Computed values

- Nb in Im3̄m, substitutional Sc on the Nb site at the 1/2⟨111⟩ 71° mixed dislocation, b = 1/2⟨111⟩, ξ ∥ ⟨111⟩, (110) glide plane, defect repeated periodically every 8.5 Å along the line: DFT-PBEsol shortest bond length of Sc at the dislocation core 2.87 angstrom, Loewdin partial charge of the scandium atom at the dislocation core 0.36 e, distance r from the core center, most stable site 2.3 angstrom, Voronoi excess volume of its most favourable core site before segregation 10.0 %